{"formula": "TiVO4", "sg": "Pmn21", "case": "(100) surface, 7.4 Å film", "xc": "DFT-PBEsol", "mean distance to the nearest neighbour [Å]": 1.764, "distance between the film's outermost nuclei [Å]": 5.971, "shortest distance between two atoms [Å]": 1.704}